HSE06 ΔSCF on r2SCAN+rVV10 geometries predicts that an N atom (bonded to 2 H and N, and to Si of the surface; donating 2 H bonds to N) of intact adsorbed N2H4 on bare β-Si3N4(0001) (coverage 0.67 per nm²) (remark: not checked against measurements; the surface is metastable, as it has a lower form) has a N 1s CLS vs. the N site with 2 H and one N as bonded neighbors in gas-phase N2H4 of 0.91 eV.
HSE06 on r2SCAN geometries gives an O atom (bonded to 4 In; 3.93 Å from the defect) at interstitial H (charge +1; as a hydroxyl; nearest metals Ga at 2.4 Å, In at 2.6 Å, In at 2.7 Å, In at 2.9 Å and In at 3.1 Å) in amorphous oxide of In and Ga in the atomic ratio 3:1 (remark: such values missed their lab check; a learned potential made the glass) a ¹⁷O QCC (C_Q) of 3.13 MHz.
harmonic transition-state theory on r2SCAN+rVV10//rev-vdW-DF2 predicts that the reaction SiH3CH3* → SiH2CH3* + H* on Si-terminated NiSi2(111) precovered with 5.2 CH2CHCH2 per nm² (1.15 nm² of surface per periodic cell) (remark: the same calculation in rev-vdW-DF2 missed its lab check on clean surfaces' barriers; the surface itself rearranges; the layer has a lower arrangement that the search missed; the search may have missed a lower arrangement of the layer) has a log10 k_fwd (s⁻¹) at 200 °C of -1.1, a log10 k_fwd (s⁻¹) at 300 °C of 1.0, a log10 k_fwd (s⁻¹) at 400 °C of 2.4 and a lg(k_rev/s⁻¹) at 300 °C, site-normalised, unit coverages of -2.7.
one-shot HSE06 on r2SCAN+rVV10 orbitals and geometries predicts that a free-standing (001) slab of polar orthorhombic (Pca21) HfO2 with 6 cation layers (1 HF added per 26 Å² cell on each of the two surfaces, polar c axis, (+) and (−) faces those of the as-cut slab) (remark: not checked against measurements; the film left that phase as it relaxed, and what it became depends on the search; sensitive to the arrangement of H; the k-mesh can miss a band edge) has an E_vac − E_VBM at the negative polar surface of 8.52 eV and a χ (P⁻ surface) of 2.61 eV.
HSE06 hybrid DFT gives the Si vacancy (V(Si)) in zircon-type ZrSiO4 (net magnetization 0 μB (q = -2), 1 μB (q = -3), metastable geometry for q = -3) (remark: one charge is never the lowest (negative U); such energies were too low in their lab check) a vertical absorption energy for exciting an electron from the defect at charge -3 to the conduction band of 1.67 eV and a vertical photoluminescence energy for hole capture at charge -3 of 4.79 eV.
dielectric-dependent r2SCAN hybrid on r2SCAN geometries predicts that Al-site Ge at an a+c mixed threading dislocation (TMD) in hexagonal AlN (P6_3mc) (slip vector 1/3⟨11-23⟩, slip plane (1-100), line sense [0001], minimum-energy core found, single defect in a cell 10.0 Å long along the line) (remark: the same calculation in r2SCAN missed its lab check in Si; may not be converged with the cell's size) has an E_b to the dislocation (q = +1, E_b > 0 attractive) of 0.56 eV.
HSE06-D3(BJ) on r2SCAN+rVV10 geometries gives a bilayer of GaSe-type Ga2SSe (S-Ga-Ga-Se from the bottom) on HfS2 midway between AbC AbbA and AbC BccB stacking (sites lettered from the bottom, anions in capitals, strained to a common lattice) (remark: not checked against measurements; sensitive to the layer spacing, which this method didn't relax) an energy relative to AbC AbbA stacking of 28.46 meV per unit cell.
rev-vdW-DF2//r2SCAN+rVV10 gives the clean W(100) surface after uptake of 5.0 F atoms/nm² (simulation cell with a 0.80 nm² cross-section parallel to the surface) (remark: r2SCAN+rVV10 missed its lab check on level shifts; r2SCAN+rVV10's magnetism here may be an artefact) a φ of 5.66 eV and a change in work function from the unmodified surface of 1.08 eV.
r2SCAN meta-GGA predicts that interstitial oxygen near the interface between amorphous HfO2 and the underlying amorphous Al2O3 (amorphous Al2O3 side of interface 1, depth 1.9 Å, bound to 1 Al and 2 Hf in the +2 charge state, 2 Al and 1 Hf in the -2 state) (remark: one site in one model; a metastable level in HSE06; the defect moves or rebonds away from this site; its depth differs with its charge; the same calculation in HSE06 missed its lab check) has an ε(0/-1) − E_VBM, a-HfO2 of 2.05 eV.
DFT-LDA gives the RP-type layered perovskite Ba4Ti3O10 (monodomain I4/mmm phase under (001) epitaxial strain of -2%, referred to ideal Ruddlesden-Popper axes a ≤ b, fixed-strain response at 0 K) (remark: the same calculation in r2SCAN+rVV10 missed its lab check; functionals disagree on whether it's polar; the soft mode is very sensitive to the pseudopotentials) a mean static relative permittivity of 103, an out-of-plane static κ of 53.5, an ε_s along a of 128, a static ε_r along b of 128 and a c-axis static κ of 53.5.
ωB97M-V/SMD//B3LYP-D4 gives the aqueous cleavage of the Si-Ge bond of SiH(OH)2-GeH3 (a cluster model of SiGe) by HF2⁻ with NH4⁺ (3 further explicit waters, etchant at 1 mol/L, its parts already together, associative path) (remark: this method missed its lab check; the change with temperature is unreliable; ωB97M-V's barriers for Ge and SiGe are far above those from measured etch rates) a maximum Gibbs energy rise from the reactants or any minimum to a later transition state at 80 °C of 63.8 kJ/mol and a log10(k_Eyring/s⁻¹) per bond at 80 °C with 1 mol/L pre-associated etchant of 3.4.
r2SCAN+rVV10 gives the reaction Al* + F* + CF3COOH(g) → Al(CF3COO)* + HF(g) at a top Al atom (originally bonded to 5 F) on α-AlF3(01-12) at the pentacoordinated surface site (simulation cell with a 1.92 nm² cross-section parallel to the surface) (remark: not checked against measurements) a reaction energy for uptake of the ligand of -1.06 eV.
r2SCAN meta-GGA gives an O atom (bonded to 2 Ga and 1 Zn; to 2 Ga and 2 Zn without the defect; 2.84 Å from the defect) at an O vacancy (charge +2; the missing O was bonded to 3 Ga; nearest metals Ga at 2.0 Å, Ga at 2.1 Å, Ga at 2.7 Å, Ga at 2.7 Å and Zn at 3.2 Å) in amorphous oxide of Ga and Zn in the atomic ratio 5:1 (remark: not checked against measurements; a learned potential made the glass; without the cell's charged background, about 0.2 eV higher per unit of positive charge; with the core hole its sign may differ) an initial-state O 1s core-level binding energy shift relative to the O average in the defect-free film of -0.09 eV and an initial-state contribution to the O 1s binding energy shift, referenced to the same atom with no defect present of -0.20 eV.
r2SCAN+rVV10 gives a top Zr atom (originally bonded to 6 F; already out on the surface, 6.4 Å from its lattice site) carrying 4 Br (the surface has 4 F fewer) on fluorinated monoclinic ZrO2(-111), with 18.0 F per nm² (in a rebuilt form of the surface, 1.33 nm² cell) (remark: a state may be metastable; the surface has many rebuilt forms, and lower ones may exist; the surface is metastable, as it has a lower form) an atoms-in-molecules (AIM) Bader charge of Zr of 2.37 e, a total Bader charge of the ligands of -2.21 e, an outward atomic displacement of Zr of 0.16 angstrom, a shortest zirconium–surface bond length of 2.21 angstrom and a remaining surface coordination of the Zr atom, ligands excluded of 2.
r2SCAN+rVV10 + harmonic transition-state theory on rescaled rev-vdW-DF2 geometries and vibrations predicts that inward diffusive transport of boron at the stepped (211)-oriented Ir surface (1.4 B atoms/nm², from the lowest-energy site within 2.15 Å below the surface to the lowest-energy site at a depth of 2.15–4.3 Å) (remark: not checked against measurements) has a log10 k (k in s⁻¹) at 200 °C of -13.6, a log10 k (k in s⁻¹) at 300 °C of -9.0 and a log10 k (k in s⁻¹) at 400 °C of -5.7.
r2SCAN meta-GGA gives an O atom (bonded to 1 Ga and 2 Zn; 2.68 Å from the defect) at interstitial H (charge -1; as a hydroxyl; nearest metals Zn at 2.4 Å, Zn at 2.4 Å, Zn at 2.5 Å, Ga at 2.6 Å and Zn at 2.8 Å) in amorphous oxide of Ga and Zn in the atomic ratio 1:5 (remark: such values missed their lab check; a learned potential made the glass; metals trap two of the electrons, and in HSE06 such forms are almost never as stable as charge +1) a ¹⁷O QCC (C_Q) of 4.17 MHz and a quadrupole asymmetry parameter η of 0.03.
HSE06 ΔSCF gives a Si atom (bonded to 1 F at 1.58 Å and 3 O at 1.61 Å; bonded to the added F; 5.7 Å into the amorphous SiO2 from the other interface) at a Si dangling bond (backed by three O) with added F (charge 0; 5.6 Å into the amorphous SiO2 from the interface) in a stack of nitrided SiO2/Si(001) (remark: atoms' shifts narrowly missed their lab check; one small model of the interface; the frozen core made Si's shifts 12% too large in test molecules) a Si 2p core-level shift relative to the same atom in the defect-free structure of 1.03 eV.
RPBE//r2SCAN+rVV10 gives the reaction Cd* + 2 F* + CH3OH(g) → Cd vacancy + CdF(OCH3)(g) + HF(g) at a top Cd atom (originally bonded to 7 F) on CdF2(111) (1.50 nm² cell) (remark: r2SCAN+rVV10 missed its lab check on which materials etch) an overall ΔE per removed atom of 2.83 eV.
r2SCAN-D4/SMD//B3LYP-D4 gives the aqueous cleavage of the Si-C bond of SiF3-CH2SiH3 (a cluster model of SiC or SiCO) by OH⁻ with N(CH3)4⁺ (3 additional explicit water molecules, 1 M preassociated etchant, associative pathway) (remark: this method missed its lab check) a maximum Gibbs energy rise from the reactants or any minimum to a later transition state at 25 °C of 124.2 kJ/mol and a log10(k_Eyring/s⁻¹) per bond at 25 °C with 1 mol/L pre-associated etchant of -9.0.
r2SCAN meta-GGA gives Bi in the Σ5 (001) twist grain boundary of BCC Mo (solute coverage of one atom per 0.99 nm²) (remark: only its sign was checked against measurements) a Rice-Wang change in work of separation per solute atom, solute left in its as-cleaved position (negative if embrittling) of -2.40 eV and a ΔW_sep per unit area, no solute redistribution after cleavage of -0.39 J/m².
HSEsol gives the Sb–Zn complex (Sb(Sn)–Zn(Sn)) in cassiterite (SnO2) (lowest-energy structure taken separately for each charge) (remark: not checked against measurements) a relaxation volume ΔV_rel of the 0 charge state of -1.3 Å3.
r2SCAN meta-GGA gives Fe(i) migration in trigonal Ta2C (P-3m1) (remark: not checked against measurements) an in-plane migration barrier, (001) plane of 2.83 eV, an upper limit on the migration energy for diffusion in all three dimensions of 3.93 eV and a transition-state solution energy of Fe, highest saddle, vs. elemental bulk Fe of 7.41 eV.
RPBE on r2SCAN geometries gives Al in an interstitial position (Al(i)) in orthorhombic TiSi (Pnma) (remark: not checked against measurements; it pushes an atom of Si off its site) a dissolution energy of Al, referenced to bulk Al of 3.97 eV.
HISS gives V_O + S near the interface of a-Al2O3 on a-InGaZnO4 (0.4 Å from interface 2 on the amorphous Al2O3 side) (remark: one site in one model; includes a wider rearrangement of the stack; a lower state of another sort isn't counted; an unsure charge correction; a lower structure may be missing; the defect moves or rebonds away from this site; its depth differs with its charge; not checked against measurements) a S binding energy at fixed charge state q = +2 (free-atom reference, positive = bound) of 2.78 eV, a binding energy with respect to atomic S (positive = exothermic binding) at E_F = E_V of amorphous InGaZnO4 of 11.04 eV and a binding energy of S relative to a free S atom (positive if bound), Fermi level at midgap of amorphous InGaZnO4 of 3.94 eV.